4H-SiC (space group P63mc, hexagonal), boron–boron defect pair (B_C–B_Si), 4H polytype, charge -1, spin 1/2, on the hexagonal site of Si and the quasi-cubic site of C, about Cs symmetry, nucleus: Si with 3 C at 1.89 to 1.91 Å and 1 B at 1.94 Å, 1.94 Å from the atom with the most spin
functional: HSE
net spin on the atom (in its Voronoi cell): 0.010 electrons
net s spin on the atom (in its PAW sphere): -0.002 electrons
net p spin on the atom (in its PAW sphere): -0.002 electrons
net d spin on the atom (in its PAW sphere): 0.006 electrons

cubic diamond (C), substitutional arsenic atom, charge 0, spin 1/2, about C3v symmetry, nucleus: C with 4 C at 1.54 Å, 6.13 Å from the atom with the most spin
functional: r²SCAN on HSE06 geometries
remark: the cell is far too small for this state
net spin on the atom (in its Voronoi cell): 0.005 electrons

monoclinic HfO2 (space group P21/c, monoclinic), tin–vacancy defect pair (Sn_Hf–V_O), charge +1, spin 1/2, on the O site with 3 Hf at a mean 2.08 Å, about C1 symmetry, nucleus: Hf with 6 O at 2.01 to 2.21 Å, 3.38 Å from the atom with the most spin
functional: HSE
remark: this charge is never the stable one
net spin on the atom (in its Voronoi cell): 0.031 electrons
net p spin on the atom (in its PAW sphere): 0.001 electrons
net d spin on the atom (in its PAW sphere): 0.004 electrons

GaAs, interstitial carbon, charge 0, spin 1, about Cs symmetry, nucleus: Ga with 1 C at 1.97 Å and 3 As at 2.43 to 2.54 Å, 1.97 Å from the atom with the most spin, the lower in isotropic coupling's size of 2 such
functional: r²SCAN on HSE06 geometries
net spin on the atom (in its Voronoi cell): 0.019 electrons

zircon-type HfSiO4, silicon monovacancy, charge -2, spin 1, about C2 symmetry, nucleus: Hf with 8 O at 2.05 to 2.27 Å, 2.05 Å from the atom with the most spin, mean of 2 alike
functional: r²SCAN on HSE06 geometries
remark: this charge is never the stable one
net spin on the atom (in its Voronoi cell): -0.004 electrons

Si, gallium–vacancy defect pair (Ga_Si–V_Si), charge -1, spin 1, about C3v symmetry, nucleus: Si with 4 Si at 2.36 to 2.37 Å, 3.98 Å from the atom with the most spin, mean of 3 alike
functional: r²SCAN on HSE06 geometries
net spin on the atom (in its Voronoi cell): 0.025 electrons

β-Si3N4 (space group P63/m, hexagonal), chromium on the silicon site, charge -2, spin 2, about Cs symmetry, nucleus: Cr with 4 N at 1.94 to 2.00 Å, part of the defect and with the most spin
functional: PBEsol on HSE06 geometries
net spin on the atom (in its Voronoi cell): 3.300 electrons

α-quartz SiO2 (space group P3221), interstitial O, charge +1, spin 1/2, about C1 symmetry, nucleus: Si with 4 O at 1.60 to 1.63 Å, 4.03 Å from the atom with the most spin
functional: HSE
net spin on the atom (in its Voronoi cell): 0.000 electrons

Ge, boron–vacancy defect pair (B_Ge–V_Ge), at the measured lattice, charge 0, spin 1/2, about Cs symmetry, nucleus: Ge with 4 Ge at 2.45 to 2.48 Å, 5.95 Å from the atom with the most spin, mean of 2 alike
functional: r²SCAN on HSE06 geometries
remark: sensitive to the k-mesh
net spin on the atom (in its Voronoi cell): 0.027 electrons

zinc-blende SiGe (space group F-43m, cubic), carbon–hydrogen defect pair (C_Si–H_i), an ordered alloy, charge 0, spin 1/2, about C3v symmetry, nucleus: Ge with 4 Si at 2.39 to 2.40 Å, 7.54 Å from the atom with the most spin, mean of 3 alike
functional: PBEsol on HSE06 geometries
net spin on the atom (in its Voronoi cell): 0.008 electrons

rutile SnO2 (space group P42/mnm), vacancy of O, charge +1, spin 1/2, about C2v symmetry, nucleus: Sn with 5 O at 2.01 to 2.06 Å, with the most spin, mean of 2 alike
functional: HSE
net spin on the atom (in its Voronoi cell): 0.172 electrons
net s spin on the atom (in its PAW sphere): 0.058 electrons
net p spin on the atom (in its PAW sphere): 0.029 electrons
net d spin on the atom (in its PAW sphere): 0.014 electrons
net f spin on the atom (in its PAW sphere): 0.002 electrons

monoclinic ZrO2 (space group P21/c), vacancy of O next to a vacancy of O, charge -1, spin 1/2, on the O site with 4 Zr at a mean 2.21 Å and the O site with 4 Zr at a mean 2.21 Å, about Ci symmetry, nucleus: Zr with 6 O at 2.05 to 2.26 Å, 3.46 Å from the atom with the most spin, mean of 2 alike
functional: PBEsol on HSE06 geometries
net spin on the atom (in its Voronoi cell): 0.022 electrons